When bcc Na(110) on top of hexagonal La10Si8O3(10-10) is calculated with r²SCAN+rVV10, the work of separation is 0.839 J/m², the shortest distance across is 3.08 Å and the contact potential is -0.0957 eV.
We ran r²SCAN+rVV10 on cubic ZrRu(100) on top of PbFCl-type BaHBr(001) (remark: this method failed a lab check: work of separation) and found that its work of separation is 0.987 J/m².
When tetragonal MoSi2(110) on top of orthorhombic Sn2S3(001) is calculated with r²SCAN+rVV10 (remark: this method failed a lab check: work of separation), the work of separation is 0.768 J/m².
When hexagonal TaS2(0001) on top of cubic TaN(100) is calculated with r²SCAN+rVV10, the work of separation is 1.79 J/m², the shortest distance across is 2.56 Å and the contact potential is 3.02 eV.